Within r2SCAN+rVV10, Hf(OiPr)4 adsorbed on amorphous SiO2 with 4.1 OH per nm² (molecularly adsorbed at 0.34 per nm²) (remark: this method missed its lab check; one small patch, and a learned potential made the glass; counts from the monomer, though the vapour can be largely dimers; the surface is metastable, as it has a lower form; at best metastable, as a reacted form is lower in r2SCAN+rVV10) is found to have an adsorption energy, defined as E(adsorbate/surface) − E(surface) − E(free adsorbate) of -1.60 eV.

SiH2Cl2 adsorbed on bare Si(100), with buckled dimers (p(2×2)) (coverage 0.85 per nm², intact) was studied in HSE06-D3//r2SCAN+rVV10 (remark: the same calculation in r2SCAN+rVV10 missed its lab check; at best metastable, as a reacted form is lower in r2SCAN+rVV10), where its adsorption energy, defined as E(adsorbate/surface) − E(surface) − E(free adsorbate) equals -0.63 eV.

SiMe3(NMe2) adsorbed on amorphous Al2O3 with 7.2 OH per nm² (molecularly adsorbed at 0.90 per nm²) was studied in rev-vdW-DF2//r2SCAN+rVV10 (remark: not checked against measurements; one small patch, and a learned potential made the glass; the surface is metastable, as it has a lower form), where its adsorption energy, defined as E(adsorbate/surface) − E(surface) − E(free adsorbate) equals -1.04 eV.

Within ωB97M-V//r2SCAN+rVV10, SiMe2(NMe2)2 adsorbed on bare monoclinic ZrO2(-111) (molecularly adsorbed at 0.75 per nm²) (remark: not checked against measurements) is found to have an adsorption energy, defined as E(adsorbate/surface) − E(surface) − E(free adsorbate) of -2.05 eV.

Within optB88-vdW//rev-vdW-DF2, the CH₃C(O)NCH₂ adsorbate on Ru(0001) (remark: the same calculation in rev-vdW-DF2 missed its lab check) is found to have an energy of adsorption (negative = exothermic) of -2.87 eV and an energy of formation from CH₄(g), NH₃(g), H₂O(g) and H₂(g) of 1.96 eV.

COS adsorbed on amorphous HfO2 with 6.7 OH per nm² (coverage 0.84 per nm², intact) was studied in ωB97M-V//r2SCAN+rVV10 (remark: not checked against measurements; one small patch, and a learned potential made the glass), where its adsorption energy, defined as E(adsorbate/surface) − E(surface) − E(free adsorbate) equals -0.58 eV.

NH3 adsorbed on Ir(111) precovered with 1.9 acac per nm² (1.61 nm² cell, acac: acetylacetonate) was studied in r2SCAN+rVV10//rev-vdW-DF2 (remark: the same calculation in rev-vdW-DF2 missed its lab check on clean surfaces), where its energy of adsorption (negative = exothermic) equals -1.60 eV.

SiF(CH3)3 adsorbed on Mo(110) was studied in r2SCAN+rVV10//rev-vdW-DF2 (remark: the same calculation in rev-vdW-DF2 missed its lab check), where its energy of adsorption (negative = exothermic) equals -0.69 eV and its energy of formation from CH₄(g), SiH₄(g), HF(g) and H₂(g) equals -1.42 eV.

Within r2SCAN+rVV10, Sn(iPr)(NMe2)3 adsorbed on bare Cu(111) (molecularly adsorbed at 0.67 per nm²) (remark: this method missed its lab check; partly dissociated, with a bond stretched by over 18%; at best metastable, as a reacted form is lower in r2SCAN+rVV10) is found to have an adsorption energy, defined as E(adsorbate/surface) − E(surface) − E(free adsorbate) of -2.29 eV.

NH₂ adsorbed on TiN(111) with O occupying all sites of the next N layer (molecularly adsorbed at 1.08 per nm²) was studied in r2SCAN+rVV10 (remark: not checked against measurements; an idealized termination; a bond of the surface opens), where its adsorption energy, defined as E(adsorbate/surface) − E(surface) − E(free adsorbate) equals -2.83 eV.